Simulation summary

hexagonal Sc2ZnAl3 [P6_3/mmc] by SG4 (remark: doubtful: it includes the strain energy of another functional's geometry) => ΔH_f -0.46 eV per atom